W-for-Al substitution at the CSL interface of Al3Sc(111) and WC-type TaN(0001) (N-terminated), one solute per 0.87 nm² of interface, lattice-matched at 1:4 surface cells with a 0° twist, mismatch strain of -1.6% and -1.6% taken up by TaN; r²SCAN (remark: not checked against measurements; an idealized interface, with no sites tried inside the TaN; a lower, rearranged form isn't counted); solute segregation energy to the energetically preferred site from a substitutional site in bulk Al3Sc (negative if bound) -0.22 eV